Simulation summary

| Crystal | Space group | System | Theory | Remark | Result |
|---|---|---|---|---|---|
| hexagonal Cr1 Rh2 | P6_3/mmc | (10-10) slab, 6.9 Å thick layer | PBEsol | doubtful | work function Φ 4.7 eV |
| rhombohedral Ag2 Al5 Ni1 | R3m | (11-20) slab, 4.3 Å thick layer | HSE06 | - | net spin moment 0.1 μ_B/atom |
| rhombohedral Co1 Pd2 Pt1 Se6 | R-3 | - | rVV10 | doubtful: it includes the strain energy of another functional's geometry | ΔE_f -0.2 eV atom⁻¹ |
| monoclinic Hf1 S1 Se3 Zr1 | Cm | 2D sheet, 3 layers thick | HSE06@PBE | - | CBM depth below vacuum 4.8 eV |
| MnSeF | P3m1 | - | TM | - | mean density of states in a window of roughly ±0.4 eV centred on E_F 0.334 states/eV per atom; spin polarization around the Fermi energy 98.27 %; largest atomic spin magnetic moment 3.972 Bohr magnetons |
| monoclinic I3 Nb1 Se1 | C2/c | P_Se, 1/8 substitution | vdW-DF2 | doubtful | calculated widest DOS gap near the Fermi level E_F 0.342 eV |
| Ti5Si | Cmmm | Mo substituting for Ti (site 1 of 3), 1 in 30 | HSE06 | - | mean density of states in a window of roughly ±0.4 eV centred on E_F 0.798 states/eV per atom |
| ScZr2Co | Pnma | (100) surface, 12.3 Å film | PBEsol | - | calculated bandgap energy 0.0 eV |
| LiTaRuSi | F-43m | - | PBEsol+DMFT | - | maximum long-time d-shell magnetic moment in the paramagnetic phase 0.000 Bohr magnetons; highest instantaneous on-site magnetic moment of the d electrons 1.455 Bohr magnetons |
| rhombohedral In1 Sc1 Se2 | R-3m | (11-20) slab, 7.7 Å thick layer | HSE06 | - | calculated bandgap energy 1.4 eV |
| rhombohedral Ru1 Ti4 | R-3m | - | r2SCAN+SOC | doubtful: it includes the strain energy of another functional's geometry | ΔE_f -0.4 eV atom⁻¹ |
| orthorhombic Se1 Te3 W2 | Pmc2_1 | 2D sheet, 3 layers thick | HSE12s | doubtful | ionization potential (IP) 4.4 eV |